DFT results

Crystal  Case  Method  Remark  Result
gas-phase reaction CH3CH(CH3)NCHCHO → CH3CHNCHCHO + CH3  -  ωB97M(2)//PBE0-D3(BJ)  -  molar enthalpy of reaction at 298 K 302.8 kJ/mol
gas-phase reaction TiF4 + H2S → TiF3(SH) + HF  -  ωB97M-V//PBE0-D3(BJ)  not checked against measurements  reaction enthalpy change, ΔH_rxn (298 K) 88.3 kJ/mol; Gibbs free energy change of the reaction at 298 K and 1 bar 83 kJ/mol; Gibbs free energy change of the reaction at 500 K and 1 bar 80 kJ/mol; Gibbs free energy change of the reaction at 700 K and 1 bar 76 kJ/mol
gas-phase reaction SiCl(CH3)3 + Si(NH2)4 → Si(CH3)3(NHSi(NH2)3) + HCl  second reactant: a molecular model of an amino group; surface modeled: silicon nitride  ωB97M-V//ωB97X-D3(BJ)  not checked against measurements  enthalpy change from reactants to products at 298 K 41.3 kJ/mol; reaction Gibbs energy ΔrG at 100 °C and 1 bar 46.2 kJ/mol; reaction Gibbs energy ΔrG at 200 °C and 1 bar 48.3 kJ/mol; reaction Gibbs energy ΔrG at 300 °C and 1 bar 50.4 kJ/mol; reaction Gibbs energy ΔrG at 400 °C and 1 bar 52.6 kJ/mol
gas-phase reaction Al(CH3CH(CH2)CH3)2(CH3O) → Al(CH3CH(CH2)CH3)(CH3O) + CH3CH(CH2)CH3  -  PBE0-D3(BJ)  not checked against measurements  molar enthalpy of reaction at 298 K 310.1 kJ/mol; ΔrS(298 K, 1 bar) 199 J/(mol K)
insertion TiF4(g) + SiH2(g) → Ti(SiH2F)F3(g)  -  PBE0-D3(BJ)//ωB97X-D3(BJ)  the same calculation in ωB97M-V missed its lab check on transition metals' reaction enthalpies  enthalpy change from reactants to products at 298 K -160.3 kJ/mol
gas-phase reaction ZrCl4 → ZrCl3 + Cl  -  ωB97M(2)//PBE0-D3(BJ)  not checked against measurements  molar enthalpy of reaction at 298 K 473.0 kJ/mol
abstraction SiH4(g) + OH(g) → SiH3(g) + H2O(g)  -  CCSD(T)//ωB97X-D3(BJ)  -  enthalpy change from reactants to products at 298 K -111.0 kJ/mol
reaction of MoOCl4 with CH3OH to form MoO(CH3O)Cl3 and HCl in the gas phase  -  r2SCAN-D4//ωB97X-D3(BJ)  the same calculation in ωB97M-V missed its lab check on transition metals' reaction enthalpies  enthalpy change from reactants to products at 298 K -39.5 kJ/mol